Computed values

| Formula | Space group | Method | Remark | E_f [eV per atom] |
|---|---|---|---|---|
| BaSrBi4O12 | C2/m | vdW-DF | doubtful: it includes the strain energy of another functional's geometry | -1.42 |
| cubic FeMoTa2 | Fm-3m | PET-OMat-S (machine-learned potential) | - | -0.17 |
| SrCaGa4 | F-43m | LDA | doubtful: it includes the strain energy of another functional's geometry | -0.47 |
| rhombohedral SrBaPBr | R3m | HSE06 | - | -1.75 |